Calculated properties

Hf5In (space group Cmmm) / LDA+SOC / D(E) averaged from about 0.2 eV below to about 0.2 eV above EF 1.119 states/eV per atom
ZrW3CrN5 (space group R3m, #160), fixed ZrNb3CrN5 cell / DFT-PBEsol (remark: doubtful) / D(E) averaged from about 0.2 eV below to about 0.2 eV above EF 0.352 states/eV per atom
WPt2Co (space group Cmcm, #63), pressure: 2 GPa / DFT-PBEsol / D(E) averaged from about 0.2 eV below to about 0.2 eV above EF 0.894 states/eV per atom / spin polarization around the Fermi energy -33.63 % / largest local magnetic moment (spin contribution) 0.401 Bohr magnetons / MCA energy (positive for easy-axis anisotropy) -0.066 meV atom⁻¹ / MAE density (easy axis if positive) -0.766 MJ/m³ / orbital moment of the most magnetic element 0.013 Bohr magnetons
Hf2Zr2C3O (space group R-3m, #166) / DFT-PBEsol / D(E) averaged from about 0.2 eV below to about 0.2 eV above EF 0.299 states/eV per atom / isotropic shear modulus μ (Hill approximation) 158.9 GPa / Hill-averaged Young's modulus 387.5 GPa / single-crystal elastic constant C11 453.6 GPa / single-crystal elastic constant C12 114.8 GPa / single-crystal elastic constant C13 133.9 GPa
La6In2C (space group Fm-3m), at 3 GPa / DFT-PBEsol / D(E) averaged from about 0.2 eV below to about 0.2 eV above EF 0.886 states/eV per atom
Co6Ag2FeNi (space group Amm2, #38) / GAM / D(E) averaged from about 0.2 eV below to about 0.2 eV above EF 0.896 states/eV per atom / spin polarization around the Fermi energy -68.90 % / largest local magnetic moment (spin contribution) 2.903 Bohr magnetons
manganese monosulfide (space group Fm-3m, #225) / DFT (LDA) (remark: not the ground state) / D(E) averaged from about 0.2 eV below to about 0.2 eV above EF 0.699 states/eV per atom / average Fermi velocity 5.456 10⁵ m/s / spin polarization around the Fermi energy -25.88 % / largest local magnetic moment (spin contribution) 3.749 Bohr magnetons; vs experimental value: ordered moment 5 μB (α, for Mn, 4.2 K)
CrMo3C2N2 (space group P-6m2, #187) / DFT (r2SCAN) / D(E) averaged from about 0.2 eV below to about 0.2 eV above EF 0.383 states/eV per atom
SrPd2Si2 (space group P4/nmm, #129), shear strain of +2.25% between the [001] and [110] directions / DFT-PBEsol / D(E) averaged from about 0.2 eV below to about 0.2 eV above EF 0.456 states/eV per atom / E(ε) − E(0) 1.631 meV atom⁻¹ / tangential stress 1.293 GPa
Bi2S2Te (space group I4/mmm, #139) / DFT (r2SCAN) / D(E) averaged from about 0.2 eV below to about 0.2 eV above EF 0.363 states/eV per atom
LaMnIn5 (space group P4/mmm, #123), +0.5% (100) biaxial strain / WC / D(E) averaged from about 0.2 eV below to about 0.2 eV above EF 0.601 states/eV per atom / spin polarization around the Fermi energy -25.67 % / largest local magnetic moment (spin contribution) 3.040 Bohr magnetons
elemental phosphorus (space group R-3m, #166), initial space group C2/m / r2SCAN+D3(BJ) / D(E) averaged from about 0.2 eV below to about 0.2 eV above EF 0.124 states/eV per atom / ΔE relative to R-3m 0.00 meV atom⁻¹